α-cristobalite SiO₂(101) with 4.9 Q³ silanols/nm², C atom (in C8H20HfN2; bonded to 3 H and C; one of 4 alike) of the adsorbed product of the step O-Hf(NEt2)3* + H → O-Hf(NEt2)2* + HNEt2 (earlier: Hf(NEt2)4 binds at O-H and loses NEt2 as HNEt2), adsorption density 0.61 nm⁻² / HSE06 ΔSCF on r2SCAN+rVV10 geometries (remark: not checked against measurements; the product may have lower forms) / core-level C 1s binding-energy shift (relative to C bonded to 3 H and C in gaseous Hf(NEt2)4) -0.07 eV
Rh(111) (clean surface), C atom (in C5H5Co; bonded to H, 2 C and Co; one of 5 alike) of the adsorbed product of the step Co(C5H5)(CO)* → Co(C5H5)* + CO* (earlier: CoCp(CO)2 dissociates at its bond to CO), adsorption density 1.01 nm⁻² / r2SCAN ΔSCF on r2SCAN+rVV10 geometries (remark: not checked against measurements; may be in another magnetic state; the product may have lower forms) / core-level C 1s binding-energy shift (relative to C bonded to H, 2 C and Co in gaseous CoCp(CO)2, after adding the adsorbate-free surface's work function) -1.83 eV / initial-state part of the C 1s shift (relative to C bonded to H, 2 C and Co in gaseous CoCp(CO)2, after adding the adsorbate-free surface's work function) 0.52 eV / final-state (screening) part of the C 1s shift (relative to C bonded to H, 2 C and Co in gaseous CoCp(CO)2, after adding the adsorbate-free surface's work function) -2.35 eV
bare (111) face of Cu₂O, C atom (bonded to 2 H, O and C) of intact adsorbed EtOH, adsorption density 0.81 nm⁻² / PBEsol ΔSCF on r2SCAN+rVV10 geometries (remark: not checked against measurements; another termination may be more stable; the surface is metastable, as it has a lower form; includes a rearrangement of the slab; less sure, as electrons probably drifted into a level that the hole pulls down) / ΔBE C 1s vs. C bonded to 2 H, O and C in EtOH(g) -0.30 eV
surface-hydroxylated m-ZrO₂(1̄11) (4.5 OH_br/nm²), C atom (in C9H17N2O3Zr; bonded to 3 H and N; one of 3 alike) of the adsorbed product of the step O-Zr(C5H5)(NMe2)2* + O3 → O-Zr(C5H5)(NMe2)(NMeCH2-OOOH)* (earlier: ZrCp(NMe2)3 binds at O-H and loses NMe2 as HNMe2), adsorption density 0.75 nm⁻² / PBEsol ΔSCF on r2SCAN+rVV10 geometries (remark: not checked against measurements; the product may have lower forms) / ΔEB(C 1s) vs. gas-phase CpZr[N(CH3)2]3 (C bonded to 3 H and N) -0.90 eV
pristine (001) facet of m-HfO₂, C atom (in C3H7O; bonded to 3 H and C; one of 2 alike) of reacted iPrOH (split into C3H7O (on Hf) and H (on O)), adsorption density 0.95 nm⁻² / PBEsol ΔSCF on r2SCAN+rVV10 geometries (remark: not checked against measurements; the surface is metastable, as it has a lower form; other products may be lower) / C 1s CLS referenced to C bonded to 3 H and C in the free iPrOH molecule, mean of 2 such atoms -0.65 eV
gaseous diethyl ether (Et2O), C atom (bonded to 3 H and C; one of 2 alike), free molecule / CCSD(T) with a fixed core hole on r2SCAN+rVV10 geometries / carbon 1s core-electron binding energy shift (ΔCEBE) from C bonded to 4 H in gaseous CH₄ -0.21 eV
Cu(111) (clean surface), C atom (in C6H16NSi; bonded to 3 H and C; one of 4 alike) of reacted SiH3(NiPr2) (split into C6H16NSi (on Cu) and H (on Cu)), adsorption density 1.14 nm⁻² / r2SCAN ΔSCF on r2SCAN+rVV10 geometries (remark: not checked against measurements; other products may be lower; the hole is probably overscreened in this small cell; a charge-transfer final state, so the main line may lie higher) / work-function-corrected C 1s BE shift (adsorbate-free surface Φ added) relative to C bonded to 3 H and C in gas-phase SiH₃(NiPr₂) -0.09 eV
SiO2 on 4H-SiC(11-20), C atom (bonded to 1 C at 1.51 Å and 3 Si at 1.95 to 1.99 Å; 1.6 Å from the defect's centre; 2.4 Å into the 4H-SiC from the interface) at a Si vacancy (charge +2; 3.8 Å into the 4H-SiC from the interface) in a stack / HSE06 ΔSCF (remark: atoms' shifts narrowly missed their lab check; one small model of the interface; atoms move off their sites) / EB(C 1s) − ⟨EB⟩(C 1s inside defect-free 4H-SiC) 1.93 eV